Simulation summary

- trigonal Ga$_2$Co$_2$Se$_5$ (space group P$\bar{3}$m1), P = 3 GPa: r²SCAN+rVV10 (remark: doubtful) density of states within about 0.2 eV of the Fermi level 0.195 states/eV per atom
- tetragonal Zr$_2$CuSb$_3$ (space group P$\bar{4}$m2): DFT-HSE06 density of states within about 0.2 eV of the Fermi level 0.289 states/eV per atom, shear modulus (Hill average) 52.01 GPa, Young's modulus (Hill average) 132.9 GPa, elastic constant C11 157.4 GPa, elastic constant C12 74.39 GPa, elastic constant C13 65.15 GPa